Calculated properties

[r²SCAN with semicore states] amorphous multicomponent oxide with In, Ga and Zn cations in a mole ratio of 1:2:1, O atom (bonded to 1 In, 1 Ga and 1 Zn at 1.87 to 2.03 Å), quenched structure 3, no defects (remark: such values missed their lab check; a learned potential made the glass): electric quadrupole coupling constant C_Q of the O-17 nucleus = 4.64 MHz
[LAK on r²SCAN geometries] amorphous indium-zinc oxide (5:1 In:Zn), O atom (bonded to 3 In and 1 Zn at 1.95 to 2.56 Å), quenched structure 1, no defects (remark: such values missed their lab check; a learned potential made the glass): electric quadrupole coupling constant C_Q of the O-17 nucleus = 2.31 MHz
[LAK on r²SCAN geometries] amorphous multicomponent oxide with In, Ga and Zn cations in a mole ratio of 1:1:2, O atom (bonded to 1 In and 3 Zn at 1.95 to 2.12 Å), quenched structure 3, no defects (remark: such values missed their lab check; a learned potential made the glass): electric quadrupole coupling constant C_Q of the O-17 nucleus = 1.10 MHz
[r2SCAN meta-GGA] amorphous multicomponent oxide with In, Ga and Zn cations in a mole ratio of 2:2:1, O atom (bonded to 3 In and 1 Ga at 1.83 to 2.49 Å), quenched structure 8, no defects (remark: such values missed their lab check; a learned potential made the glass; the sign means little, as η is near 1): electric quadrupole coupling constant C_Q of the O-17 nucleus = -2.76 MHz, η_Q = 0.94
[r²SCAN with semicore states] amorphous In-Ga-Zn oxide (In:Ga:Zn = 3:2:1), O atom (bonded to 1 In, 1 Ga and 1 Zn at 1.81 to 2.07 Å), defect-free, quenched sample 2 (remark: such values missed their lab check; a learned potential made the glass): electric quadrupole coupling constant C_Q of the O-17 nucleus = 3.89 MHz
[HSE06 on r²SCAN geometries] amorphous Ga-Zn oxide (Ga:Zn = 1:2), O atom (bonded to 2 Ga and 2 Zn; 3.37 Å from the defect) at interstitial H (charge -1; as a hydroxyl; nearest metals Ga at 2.4 Å, Zn at 2.5 Å, Zn at 2.5 Å, Zn at 2.6 Å and Zn at 3.0 Å) (remark: such values missed their lab check; a learned potential made the glass; it may ionize in a larger cell; metals trap two of the electrons, and in HSE06 such forms are almost never as stable as charge +1): electric quadrupole coupling constant C_Q of the O-17 nucleus = -3.03 MHz
[r2SCAN meta-GGA] amorphous In-Ga-Zn oxide (In:Ga:Zn = 3:1:2), O atom (bonded to 3 In and 1 Zn at 2.00 to 2.27 Å), defect-free, quenched sample 1 (remark: such values missed their lab check; a learned potential made the glass): electric quadrupole coupling constant C_Q of the O-17 nucleus = -1.73 MHz, η_Q = 0.59
[LAK on r²SCAN geometries] amorphous multicomponent oxide with In, Ga and Zn cations in a mole ratio of 4:2:3, O atom (bonded to 1 In and 3 Zn; 3.91 Å from the defect) at an O vacancy (charge +2; the missing O was bonded to 2 In and 2 Zn; nearest metals In at 2.2 Å, Zn at 2.3 Å, Zn at 2.4 Å, In at 2.5 Å and In at 3.4 Å) (remark: such values missed their lab check; a learned potential made the glass): electric quadrupole coupling constant C_Q of the O-17 nucleus = -3.09 MHz
[r²SCAN with semicore states] amorphous indium-gallium oxide (1:2 In:Ga), O atom (bonded to 1 In and 2 Ga at 1.83 to 2.14 Å), quenched structure 2, no defects (remark: such values missed their lab check; a learned potential made the glass): electric quadrupole coupling constant C_Q of the O-17 nucleus = 5.35 MHz
[LAK on r²SCAN geometries] amorphous indium-zinc oxide (1:1 In:Zn), O atom (bonded to 1 In and 3 Zn; 3.49 Å from the defect) at interstitial H (charge +1; as a hydroxyl; nearest metals Zn at 2.5 Å, In at 2.6 Å, In at 2.6 Å, Zn at 2.6 Å and Zn at 2.9 Å) (remark: such values missed their lab check; a learned potential made the glass; includes a lasting rearrangement of the glass): electric quadrupole coupling constant C_Q of the O-17 nucleus = 3.18 MHz
[r2SCAN meta-GGA] amorphous multicomponent oxide with In, Ga and Zn cations in a mole ratio of 2:1:1, O atom (bonded to 2 In, 1 Ga and 1 Zn; to 2 In and 1 Ga without the defect; 3.88 Å from the defect) at an O vacancy (charge 0; the missing O was bonded to 1 In, 1 Ga and 1 Zn; nearest metals Ga at 1.5 Å, In at 1.7 Å, Zn at 2.0 Å, Ga at 3.1 Å and Zn at 3.5 Å) (remark: such values missed their lab check; a learned potential made the glass): electric quadrupole coupling constant C_Q of the O-17 nucleus = 3.90 MHz, η_Q = 0.45
[HSE06 on r²SCAN geometries] amorphous In-Ga-Zn oxide (In:Ga:Zn = 4:1:1), O atom (of a hydroxyl; neighbours In at 2.20 Å (which has 6 O), Zn at 2.23 Å (4 O), In at 2.33 Å (6 O); H at 0.974 Å; 0.97 Å from the defect) at interstitial H (charge +1; as a hydroxyl; nearest metals In at 2.6 Å, Zn at 2.6 Å, In at 2.7 Å, In at 2.8 Å and Ga at 3.2 Å) (remark: such values missed their lab check; a learned potential made the glass): electric quadrupole coupling constant C_Q of the O-17 nucleus = -5.84 MHz, η_Q = 0.18
[r2SCAN meta-GGA] amorphous multicomponent oxide with In, Ga and Zn cations in a mole ratio of 1:1:4, O atom (bonded to 2 In and 2 Zn; 2.90 Å from the defect) at interstitial H (charge -1; as H on metal; nearest metals Zn at 1.6 Å, Zn at 1.7 Å, Zn at 2.9 Å, Ga at 3.2 Å and In at 3.5 Å) (remark: such values missed their lab check; a learned potential made the glass; usually not the lowest form at this charge; includes a lasting rearrangement of the glass): electric quadrupole coupling constant C_Q of the O-17 nucleus = -2.98 MHz, η_Q = 0.26
[HSE06 on r²SCAN geometries] amorphous Ga2O3 (a-Ga2O3), O atom (bonded to 3 Ga; 3.66 Å from the defect) at interstitial H (charge -1; as H on metal; nearest metals Ga at 1.5 Å, Ga at 2.7 Å, Ga at 2.9 Å, Ga at 3.1 Å and Ga at 3.4 Å) (remark: such values missed their lab check; a learned potential made the glass; usually not the lowest form at this charge): electric quadrupole coupling constant C_Q of the O-17 nucleus = 5.07 MHz
[r2SCAN meta-GGA] amorphous gallium-zinc oxide (1:5 Ga:Zn), O atom (bonded to 2 Ga and 2 Zn; 3.46 Å from the defect) at an O vacancy (charge +2; the missing O was bonded to 1 Ga and 2 Zn; nearest metals Zn at 2.0 Å, Ga at 2.0 Å, Zn at 2.5 Å, Zn at 3.2 Å and Ga at 3.2 Å) (remark: such values missed their lab check; a learned potential made the glass): electric quadrupole coupling constant C_Q of the O-17 nucleus = -2.30 MHz, η_Q = 0.39
[HSE06 on r²SCAN geometries] amorphous multicomponent oxide with In, Ga and Zn cations in a mole ratio of 5:1:3, O atom (bonded to 2 In, 1 Ga and 1 Zn at 1.85 to 2.34 Å), quenched structure 1, no defects (remark: such values missed their lab check; a learned potential made the glass): electric quadrupole coupling constant C_Q of the O-17 nucleus = -2.86 MHz